When a tetragonal La2Pd2Sn(100) slab [P4/mbm] (film 7.8 angstroms in thickness) is calculated with HSE06, the density of states within about 0.2 eV of the Fermi level is 0.502 states/eV per atom.

We ran PBEsol on a tetragonal AgPd5Sc4(110) slab [P4/mmm] (film 7.0 angstroms in thickness) and found that its density of states within about 0.2 eV of the Fermi level is 0.621 states/eV per atom.

When an orthorhombic NPTi3(110) slab [Cmcm] (film 12.1 angstroms in thickness) is calculated with BEEF-vdW, the density of states within about 0.2 eV of the Fermi level is 0.691 states/eV per atom.

When a monoclinic BaCa8Sr4(110) slab [C2/m] (film 15.5 angstroms in thickness) is calculated with HISS, the density of states within about 0.2 eV of the Fermi level is 0.955 states/eV per atom.

When an orthorhombic Al8Ir2W(001) slab [Immm] (film 16.5 angstroms in thickness) is calculated with HSE06, the density of states within about 0.2 eV of the Fermi level is 0.251 states/eV per atom.

When a tetragonal Mg3Zr4(101) slab [I4/mmm] (film 9.1 angstroms in thickness) is calculated with HSE06, the density of states within about 0.2 eV of the Fermi level is 0.765 states/eV per atom.

When rhombohedral As3Se4 [R-3m] is calculated with LDA, the density of states within about 0.2 eV of the Fermi level is 0.431 states/eV per atom.

We ran vdW-DF2 on a trigonal AsS2Y3(10-10) slab [P-3m1] (film 10.2 angstroms in thickness) and found that its density of states within about 0.2 eV of the Fermi level is 0.534 states/eV per atom.

We ran PBEsol on the (001) surface of VW2 [I4/mmm] (4.6 Å film) and found that its density of states within about 0.2 eV of the Fermi level is 1.484 states/eV per atom.

When a tetragonal As2BaIr2(101) slab [I4/mmm] (film 15.4 angstroms in thickness) is calculated with HSE06, the density of states within about 0.2 eV of the Fermi level is 0.282 states/eV per atom.

We ran AM05 on a slab cut parallel to the (001) plane of As2Ni5Sn (approximately 11 Å thick, indexed in the unit cell of the ordered structure) and found that its density of states within about 0.2 eV of the Fermi level is 0.667 states/eV per atom.

We ran rev-vdW-DF2 on the (100) surface of LaIrRhAs2 [P4/nmm] (4.3 Å film) and found that its density of states within about 0.2 eV of the Fermi level is 0.442 states/eV per atom.

We ran HISS on a (100) film of SrPd2Sb2 (about 14 Å thick, with Cu for the outermost Pd) and found that its density of states within about 0.2 eV of the Fermi level is 0.310 states/eV per atom.

When the (101) surface of Ta3Mo4 [I4/mmm] (9.5 Å film) is calculated with TASK, the density of states within about 0.2 eV of the Fermi level is 0.889 states/eV per atom.

We ran AM05 on a monoclinic ordered Hf0.25Zr0.5Ti0.25N(010) slab [C2/m] (film 6.3 angstroms in thickness) and found that its density of states within about 0.2 eV of the Fermi level is 0.461 states/eV per atom.

We ran TM on a L12 InPt3(111) slab (film 11.5 angstroms in thickness) and found that its density of states within about 0.2 eV of the Fermi level is 0.855 states/eV per atom.

We ran r2SCAN+D3(BJ) on a tetragonal BaGa2In2(100) slab [I4/mmm] (film 9.5 angstroms in thickness) and found that its density of states within about 0.2 eV of the Fermi level is 0.536 states/eV per atom.

When hexagonal AsBaPd [P-6m2] is calculated with HSE06, the density of states within about 0.2 eV of the Fermi level is 0.373 states/eV per atom and the mean Fermi velocity is 6.911 10⁵ m/s.

When a slab cut parallel to the (100) plane of BiLa2Rh2 (approximately 8 Å thick, indexed in the unit cell of the ordered structure) is calculated with mBEEF, the density of states within about 0.2 eV of the Fermi level is 0.386 states/eV per atom.

When a slab cut parallel to the (100) plane of C5Ta2Zr3 (roughly 14 Å in thickness, a {211} face of the cubic parent, outermost tantalum substituted with molybdenum) is calculated with LDA, the density of states within about 0.2 eV of the Fermi level is 0.352 states/eV per atom.

When triclinic Ag7Al3 [P-1] is calculated with N12 (remark: doubtful), the density of states within about 0.2 eV of the Fermi level is 0.238 states/eV per atom.

When the (100) surface of Fe5Pd7 [C2/m] (19.8 Å film) is calculated with PBEsol, the density of states within about 0.2 eV of the Fermi level is 0.816 states/eV per atom, the spin polarisation near the Fermi level is -58.27 % and the largest spin moment on one atom is 3.182 μB.

When a cubic AuCuHfZn(110) slab [F-43m] (film 6.7 angstroms in thickness) is calculated with MVS, the density of states within about 0.2 eV of the Fermi level is 0.595 states/eV per atom.

We ran vdW-DF2 on tetragonal RuV7 [I4/mmm] and found that its density of states within about 0.2 eV of the Fermi level is 1.123 states/eV per atom.